First-principles data

kesterite Ag₂ZnSiSe₄
functional: DFT-r2SCAN
remark: doubtful
hole mass (harmonic mean over directions): 0.438 m_e